Task: estimate the DFT (PBEsol) result for the neutral N self-interstitial in ordered Sc0.5Ga0.25Al0.25N in P3m1, trigonal (32-atom simulation cell, with respect to the elemental phases).
Answer: defect formation energy 2.50 eV

Q: What does DFT (PBE) give for a neutral vacancy on the Co sublattice (site 1 of 2) in cobalt nickel silicide (Co3NiSi8) in I4/mmm, tetragonal (24-atom simulation cell, with respect to the elemental phases) (remark: doubtful: it includes the strain energy of another functional's geometry)?
A: The defect formation energy is 2.15 eV.

Q: What does r²SCAN+D4 give for a neutral vacancy on the Ga sublattice in intermetallic LaGa2 in P6/mmm, hexagonal (gallium-rich, 24 atoms/cell) (remark: doubtful: it includes the strain energy of another functional's geometry)?
A: The defect formation energy is 2.25 eV.

Q: What does revPBE give for a neutral Se-on-Sb antisite defect (site 1 of 3) in a sheet of ScSb3Se2Te4 (20-atom simulation cell, with respect to the elemental phases) (remark: doubtful: it includes the strain energy of another functional's geometry)?
A: The defect formation energy is 0.96 eV.

Task: estimate the revTPSS result for a neutral Sn interstitial in Pb2TiSnO6 in I4mm (30-atom cell, from the pure elements) (remark: doubtful: it includes the strain energy of another functional's geometry).
Answer: defect formation energy 7.06 eV

Task: estimate the optB88-vdW result for a neutral Se-on-S antisite (site 7 of 7) in Ta2W2S7Se in P3m1 (36-atom cell, from the pure elements) (remark: doubtful: it includes the strain energy of another functional's geometry).
Answer: defect formation energy 0.88 eV

Q: What does PBE+D3(BJ) give for a neutral Bi vacancy in NaBi3 in P63/mmc (24-atom cell, Bi-rich)?
A: The defect formation energy is 0.63 eV.

Q: What does SevenNet-0 (machine-learned potential) give for a neutral Pb vacancy in Pb2TiNbO6 in P4/mmm (30-atom cell, from the pure elements)?
A: The defect formation energy is -1.64 eV.

Task: estimate the r2SCAN meta-GGA result for a neutral As-on-Zn antisite defect in rubidium zinc arsenide (RbZn4As3) in P4/mmm, tetragonal (32-atom simulation cell, with respect to the elemental phases).
Answer: defect formation energy 2.19 eV

Task: estimate the PET-OMat-S (machine-learned potential) result for a neutral vacancy on the Al sublattice (site 1 of 3) in indium aluminum nitride (InAl5N6) in R3, rhombohedral (24-atom simulation cell, with respect to the elemental phases).
Answer: defect formation energy 8.90 eV

Q: What does PBE+D3(BJ) give for a neutral vacancy on the O sublattice (site 2 of 6) in ordered In0.5Ga0.5AlO3 in Cm, monoclinic (30-atom simulation cell, with respect to the elemental phases) (remark: doubtful: it includes the strain energy of another functional's geometry)?
A: The defect formation energy is 5.73 eV.

Q: What does DFT (PBEsol) give for a neutral vacancy on the Au sublattice (8-fold site) in intermetallic SrAu5 in P6/mmm, hexagonal (gold-rich, 36 atoms/cell)?
A: The defect formation energy is 0.92 eV.